Within r2SCAN+rVV10, NiAs-type RhTe(10-10) on top of cubic BaSnO3(110) is found to have a shortest distance across of 2.23 Å and an interface dipole of 0.07 eV.
tetragonal ZnSnP2(110) on top of orthorhombic Sr2Nb2O7(010) was studied in r2SCAN+rVV10, where its work of separation equals 0.85 J/m², its shortest distance across equals 2.20 Å and its interface dipole equals 1.46 eV.
Within r2SCAN+rVV10 with HSE06 band edges, a film of orthorhombic Sn2S3(101) on tetragonal Bi2O2Se(103) is found to have a valence offset (film less substrate) of 0.67 eV.
hexagonal MoN(10-10) on top of cubic Cu3NbS4(100) was studied in r2SCAN+rVV10, where its shortest distance across equals 2.68 Å.
Within HSE06 + SOC, In0.1875Al0.8125As/Ge on Ge(110) is found to have a hole barrier from the first layer into the second of -0.977 eV, a calculated first layer's gap of 1.777 eV and a calculated second layer's gap of 0.716 eV.
Within r2SCAN+rVV10, β-MoTe2(001) on top of rhombohedral GeTe(11-20) (remark: this method failed a lab check: work of separation) is found to have a work of separation of 0.29 J/m².
Within HSE06 + SOC, In0.625Al0.3125Ga0.0625Sb/In0.75Al0.25As0.125Sb0.875 on In0.8125Ga0.1875Sb(001) is found to have an electron barrier from the first layer into the second of -0.191 eV, a hole barrier from the first layer into the second of 0.009 eV, a calculated first layer's gap of 0.528 eV and a calculated second layer's gap of 0.346 eV.
Al0.8Ca0.2O0.85N0.37/4H-SiC was studied in r2SCAN with hybrid band edges (remark: a learned potential made the glass), where its hole barrier equals 1.251 eV.
ScH2 on GaN(0001) was studied in r²SCAN, where its interface energy equals 0.41 J/m².
the PbTixGe1−xO3 (x = 0.25)/KxAg1−xSbO3 (x = 0.5) heterojunction, strained to PbTi0.25Ge0.75O3 (001) was studied in a dielectric-dependent hybrid + SOC, where its hole barrier from the first layer into the second equals 0.443 eV, its calculated first layer's gap equals 2.773 eV and its calculated second layer's gap equals 1.225 eV.
Within r2SCAN+rVV10 with HSE06 band edges, a film of tetragonal BaTiO3(110) on rhombohedral Ge4As2Te7(0001) is found to have a valence offset (film less substrate) of -2.48 eV and a conduction offset (film less substrate) of 0.64 eV.
C in place of Si at the interface of IrSi(001) on Si(111) (1.3×10¹⁴ per cm²) was studied in r²SCAN (remark: another sort of site lies lower; the contact is strongly strained; an idealized interface; this method failed its lab check), where its segregation energy (from the interior of Si) equals -0.59 eV, its segregation energy (from the interior of IrSi) equals -3.21 eV and its partition energy (inside IrSi less inside Si) equals 2.62 eV.
LuSi deposited on Si(110), with Zn segregated at the interface was studied in r²SCAN, where its interface energy equals 0.81 J/m².
Sc deposited on AlN(0001) was studied in r²SCAN, where its interface energy equals -1.39 J/m².
Within r2SCAN+rVV10 with HSE06 band edges, hexagonal Cr2AlC(0001) on a skutterudite IrAs3(110) substrate (remark: this method failed a lab check: a barrier's change between two metals on one substrate) is found to have an electron barrier of 1.04 eV and a hole barrier of -0.32 eV.
tetragonal Ba3SiO5(110) on top of α-B6O(01-12) was studied in r2SCAN+rVV10, where its work of separation equals 2.41 J/m², its shortest distance across equals 1.45 Å and its interface dipole equals -3.38 eV.
Within r2SCAN with HSE06 band edges, CuSe2 on H-terminated diamond(110) (remark: this method failed its lab check) is found to have an electron barrier of 4.93 eV and a hole barrier of 0.37 eV.
Within r2SCAN with HSE06 band edges, ScIr2 deposited on H-terminated diamond(100) (remark: this method failed its lab check) is found to have an electron barrier of 4.19 eV and a hole barrier of 1.11 eV.
Re3Ir on amorphous ZrO2 was studied in r2SCAN with HSE06 band edges (remark: a learned potential made the glass; doubtful), where its hole barrier equals 3.527 eV.
a film of tetragonal InGaP2(001) [zincblende (100)] on B3 BeTe(100), coincidence cell 2 was studied in r2SCAN+rVV10 with HSE06 band edges (remark: not checked against measurements), where its valence offset (film less substrate) equals -0.44 eV and its conduction offset (film less substrate) equals -1.04 eV.
the Sb(0001)–molybdenum disilicide-structured WSi2(001) interface was studied in r2SCAN+rVV10, where its work of separation equals 1.11 J/m², its work of adhesion (at most twice the metal's surface energy) equals 0.60 J/m², its contact angle equals 0 degrees and its spacing equals 2.32 Å.
Within r²SCAN, AgMo on amorphous ZrO2 (remark: a learned potential made the glass) is found to have a work function of the parted electrode of 4.044 eV and a unrelaxed work of separation of 0.931 J/m².
Within r²SCAN, Hf0.6Al0.4O1.8/Si (remark: a learned potential made the glass; this method failed its lab check) is found to have an insulator density of 6.799 g/cm³ and an insulator's optical permittivity of 3.499.
orthorhombic PtGe(011) on an orthorhombic Pb3O4(110) substrate was studied in r2SCAN+rVV10 with HSE06 band edges (remark: this method failed a lab check: a barrier's change between two metals on one substrate), where its electron barrier equals 0.15 eV and its hole barrier equals 1.59 eV.